Simulation summary

Calculations on the reaction Al(Me-amd)(CH3)* → Al(CH3)* + Me-amd* on Al/Co-terminated CoAl(110) (Me-amd: N,N'-dimethylacetamidinate) with RPBE//rev-vdW-DF2 (remark: this method puts whole depositions too far uphill) yield a reaction energy (each species adsorbed separately) of -0.23 eV.

With rev-vdW-DF2, we obtain for the elementary step CH₃C(C)CHC(C)CH₃* + * → CH₃C(C)CHCCH₃* + C* on Ru(0001) (remark: not checked against measurements) a reaction energy (each species adsorbed separately) of 0.48 eV.

With rev-vdW-DF2, we obtain for the reaction Mo(N(CH3)2)3N* → Mo(N(CH3)2)3* + N* on Mo/N-terminated β-Mo2N(001) (remark: this method puts whole depositions too far uphill) a reaction energy (each species adsorbed separately) of -0.07 eV.

With HSE06-D3(BJ)//r2SCAN+rVV10, we obtain for the reaction [C2H3O2]* + Hf(NMe2)4 → NMe2* + [C2H3O2]Hf(NMe2)3 (Hf(NMe2)4 = tetrakis(dimethylamido)hafnium) at a full inhibitor layer of acetic acid (bound by AcOH + OH* → C2H3O2* + H2O; 3.4 per nm²), less one molecule per cell, on amorphous SiO2 with 4.1 OH per nm² (1.45 nm² cell) (remark: not checked against measurements; one patch of a glass that a learned potential made; the slab has a lower form) a reaction energy (from the separated reactants to the adsorbed products) of -1.50 eV and a reaction energy (from the separated reactants to the separated products) of -0.59 eV.

With RPBE//rev-vdW-DF2, we obtain for the reaction MoO2F2* + SiH3* → MoO2F* + SiH3F* on Mo(110) (remark: this method puts whole depositions too far uphill) a reaction energy (each species adsorbed separately) of -0.47 eV.

Calculations on the reaction Ru(tmm)(CO)3 → Ru(tmm)(CO)2* + CO (Ru(tmm)(CO)3 = tricarbonyl(trimethylenemethane)ruthenium) at a full inhibitor layer of trimethoxy(propyl)silane (bound by Si(nPr)(OMe)3 + H* → SiC5H13O2* + CH4O; 1.8 per nm²), less one molecule per cell, on TiN(111), with a full layer of O in the places of the next N, and H on one O in three (1.62 nm² cell) with rev-vdW-DF2//r2SCAN+rVV10 (remark: not checked against measurements; other bonds change too) yield a reaction energy (from the separated reactants to the adsorbed products) of 0.47 eV and a reaction energy (from the separated reactants to the separated products) of 0.69 eV.

With HSE06-D3(BJ)//r2SCAN+rVV10, we obtain for the ligand transfer F* + AlCl(CH3)2 → CH3* + AlFCl(CH3), which hands CH3 to a top Al atom (originally bonded to 3 O and 3 F) on fluorinated α-Al₂O₃(0001) with 15.3 F/nm² (1.37 nm² cell) (remark: not checked against measurements; a surface atom is also pulled from its site) a reaction energy (from the separated reactants to the adsorbed products, before desorption) of 0.50 eV.

With RPBE//r2SCAN+rVV10, we obtain for the reaction O-H* + Zr(NMe2)4 → O-Zr(NMe2)3* + HNMe2 (first ligand exchange) on OH-covered wurtzite ZnO(0001) with 5.6 bridging OH groups per nm² (1.08 nm² cell) (remark: not checked against measurements; other bonds change too; the polar slab has an unscreened field) a reaction energy (from the separated reactants to the separated products) of -0.91 eV, a reaction energy (from the separated reactants to the adsorbed products, before desorption) of -0.79 eV and a desorption energy of the gaseous product of -0.12 eV.

Calculations on CpAl(CH₃CH(CH₂)CH₃)(ads) → Al(CH₃CH(CH₂)CH₃)(ads) + Cp(ads) on the Al/Sc-terminated (111) surface of Al₃Sc with rev-vdW-DF2 (remark: this method puts whole depositions too far uphill) yield a reaction energy (each species adsorbed separately) of -0.95 eV.

Calculations on the reaction CoCp(CO)* → Co(Cp)* + CO* on Si-terminated CoSi2(111) with optB88-vdW//rev-vdW-DF2 (remark: this method puts whole depositions too far uphill) yield a reaction energy (each species adsorbed separately) of -0.86 eV.

Calculations on the reaction GeH3C4H9(g) → GeH2C4H9* + H* (dissociative adsorption) at two bonded surface atoms (bare Si and bare Si) on otherwise hydrogen-terminated Si(110) surface (1.25 nm² cell) with HSE06-D3(BJ)//r2SCAN+rVV10 (remark: not checked against measurements; other bonds change too; the product isn't quite the equation's) yield a reaction energy (from the separated reactants to the product) of -1.34 eV.

Calculations on the etch step (*Ge)(*GeH)2GeH + HCl(g) → (*Ge)(*GeH)2GeCl + H2(g) (HCl replacing H) on Ge(110), with one H on each top Ge atom (1.36 nm² cell) with r2SCAN+rVV10 (remark: not checked against measurements; a state may be no true minimum) yield a reaction energy (from the separated reactants to the adsorbed products, before desorption) of -0.75 eV and a desorption energy of the gaseous product of 0.02 eV.

With rev-vdW-DF2, we obtain for the reaction CH2CHCHCH* → CHCHCHCH* + H* on Si-terminated C54-TiSi2(111) (remark: not checked against measurements; the surface itself rearranges) a reaction energy (each species adsorbed separately) of 0.13 eV.

Calculations on the reaction Si-CH3 + H2 → Si-H + CH4 of one molecule with one Si-CH3 bond in Si₂₂C₂₂O₃₃H₆₆ model of organosilicate glass (SiCOH) with a methyl-to-silicon ratio of 1 (at one 1.84 Å bond picked as typical, with the attacked Si bonded to 3 O and 1 C, and the leaving C to 3 H and 1 Si at angles of 111°, 111° and 111° to the bond) with r2SCAN on r2SCAN+rVV10 geometries (remark: the same calculation in r2SCAN+rVV10 missed its lab check on reaction energies; the glass is a bond-switching model) yield a reaction energy (from the free gas and the empty glass, with the by-product removed to the gas, negative if favourable) of -0.20 eV.

With optB88-vdW//rev-vdW-DF2, we obtain for the reaction CHOH* → COH* + H* on Si/Ti-terminated Ti5Si3(0001) (remark: not checked against measurements; the program warned about an electronic state) a reaction energy (each species adsorbed separately) of -0.79 eV.

Calculations on the splitting of adsorbed SiBrI₂ into adsorbed SiI₂ and one bromine adatom on the silicon-terminated (210) face of TiSi (axis lengths b < c < a) with r2SCAN+rVV10//rev-vdW-DF2 (remark: not checked against measurements; a bond is so stretched that an adsorbate may be little more than its pieces) yield a reaction energy (each species adsorbed separately) of -0.22 eV.